Crystal  Space group  Method  Result
KNa4Ca4(AsO4)4F  I-4, no. 82  PBEsol, quasi-harmonic to first order  orientationally averaged linear TEC α at T = 300 K (GGA-PBEsol) 19.0 ppm/K; average Grüneisen parameter at 300 K (PBEsol) 1.47; PBEsol thermal pressure coefficient at 300 K 3.60 MPa/K
alpha-CuGaO2  -  PBEsol, quasi-harmonic to first order  orientationally averaged linear TEC α at T = 300 K (GGA-PBEsol) 7.2 ppm/K; linear thermal expansivity α averaged from 300 K to 1000 K using the PBEsol functional 8.7 ppm/K; average Grüneisen parameter at 300 K (PBEsol) 1.13; PBEsol thermal pressure coefficient at 300 K 3.32 MPa/K